Zn2Ga2S5 in P1
functional: r²SCAN
computed band gap: 2.4 eV

Ba3Sc2O6 in R-3c
functional: NEVPT2
energy of Cr³⁺'s ⁴T2 band: 2.31 eV
energy of Cr³⁺'s ⁴T1(F) band: 3.34 eV

Sc3Ga4TiO12 in P-1
functional: r²SCAN
bulk modulus: 164 GPa

AuZnAl in F-43m, (110) surface plane
functional: r²SCAN
surface energy: 1.1 J/m²

LiMg3InTeSe4 in P1
functional: evGW0
computed band gap: 3.9 eV

RbSr2I5 in I4/mcm
functional: GGA-PBEsol
formation energy: -1.7 eV per atom

WFePt2 in P4/mmm
functional: r²SCAN
density: 17.98 g/cm³
energy above competing phases: 185 meV/atom
cohesive energy: 6.10 eV/atom
states at Fermi level: 0.63 per eV per atom

GaAlIr2Te8 in Cm
functional: HSE06
computed least direct gap: 0.73 eV